1. HfI4 adsorbed on bare Ru(0001), coverage 0.99 per nm², intact: vdW-DF2 (remark: partly dissociated, with a bond stretched by over 18%) shortest adsorbate–surface Hf–Ru distance 2.53 angstrom
2. clean RuAl(110) with adsorbed HfI₄, coverage 1.00 per nm², intact: vdW-DF2 (remark: partly dissociated, with a bond stretched by over 18%) shortest adsorbate–surface Hf–Ru distance 2.62 angstrom